Computed values

## Ca5PbBr12 (C2/m)
r2SCAN+rVV10 results
hole DOS effective mass: 3.9 m0
effective density of states in the valence band at room temperature: 1.9e+20 cm⁻³
VB1–VB2 splitting: 0.26 eV

## Sr3Ga2Sn3 (Cmcm, No. 63)
r2SCAN results
nearest-neighbour bond length d(Ga–Sn): 2.83 angstrom
nearest-neighbour bond length d(Sr–Sn): 3.28 angstrom
nearest-neighbour bond length d(Sr–Ga): 3.35 angstrom

## Zr2Co5AlB2 (P4/mbm)
r2SCAN results
remark: metallic, and in good metals electrons carry most of the heat
Pugh ratio (K/G): 1.70
longitudinal wave speed cL: 6.92 km/s
vt: 3.97 km/s
mean acoustic wave velocity: 4.41 km/s
TD: 582 K
amorphous limit of the lattice thermal conductivity: 1.6 W m⁻¹ K⁻¹

## Sc5In4Al (P4/mmm, No. 123)
r2SCAN results
second-order elastic constant C11: 107 GPa
second-order elastic constant C12: 55.4 GPa
second-order elastic constant C13: 56.3 GPa
second-order elastic constant C33: 117 GPa
second-order elastic constant C44: 65.2 GPa
second-order elastic constant C66: 54.1 GPa

## RuTa3S8 (Imm2, No. 44)
r2SCAN+rVV10 results
Bader volume averaged over Ru sites: 13.9 Å³
Bader volume averaged over Ta sites: 12.3 Å³
Bader volume averaged over S sites: 22.0 Å³

## ZnBeSe2 (Cm, No. 8)
r2SCAN results
second-order elastic constant C11: 130 GPa
second-order elastic constant C12: 37.0 GPa
second-order elastic constant C13: 48.4 GPa
second-order elastic constant C22: 124 GPa
second-order elastic constant C23: 46.2 GPa
second-order elastic constant C33: 124 GPa

## Tl2HgBr2 (P21/m)
r2SCAN+rVV10 results
Bader volume averaged over Tl sites: 30.5 Å³
Bader volume averaged over Hg sites: 34.7 Å³
Bader volume averaged over Br sites: 35.2 Å³

## LiO2 (P21/c)
r2SCAN results
resistivity × MFP, worst axis: 654 ×10⁻¹⁶ Ω m²
current spin polarisation P: -100 %

## La2Ni3Zn2 (C2/m)
r2SCAN results
resistivity × MFP, worst axis: 34.7 ×10⁻¹⁶ Ω m²

## Ca2Y5Fe2 (Cmce, No. 64)
r2SCAN results
electron occupation of the 4d subshell per yttrium atom: 2.1
barycentre of the filled part of the Y 4d band referenced to the Fermi energy: -1.26 eV
electron occupation of the 3d subshell per iron atom: 6.8
barycentre of the filled part of the Fe 3d band referenced to the Fermi energy: -2.34 eV

## La3Au2Zn (P4/mmm)
r2SCAN results
mean Bader charge on lanthanum atoms: 1.38 e
mean Bader charge on gold atoms: -1.50 e
mean Bader charge on zinc atoms: -1.12 e

## La4AgGa12 (Im-3m, No. 229)
r2SCAN results
electron occupation of the 4s subshell per gallium atom: 1.1
barycentre of the filled part of the Ga 4s band referenced to the Fermi energy: -5.90 eV
electron occupation of the 4p subshell per gallium atom: 1.9
barycentre of the filled part of the Ga 4p band referenced to the Fermi energy: -2.93 eV

## Co2Mn3Cr3O16 (Cm, No. 8)
r2SCAN+U results
density of states at the Fermi level: 0.28 per eV per atom

## AgHg2RhF8 (P2/m)
r2SCAN+rVV10 results
nearest-neighbour bond length d(Rh–F): 1.97 angstrom
nearest-neighbour bond length d(Hg–F): 2.26 angstrom
nearest-neighbour bond length d(Ag–F): 2.45 angstrom

## TiIr6Ga5 (Immm, No. 71)
r2SCAN results
V/N: 14 A^3/atom

## RbNaBr2 (R-3m)
r2SCAN+rVV10 results
electron DOS effective mass: 0.36 m0
effective density of states at the conduction band edge at room temperature: 5.4e+18 cm⁻³
energy separation between the two lowest conduction bands: 2.02 eV
mh*: 3.3 m0
hole DOS effective mass: 4.2 m0
effective density of states in the valence band at room temperature: 2.2e+20 cm⁻³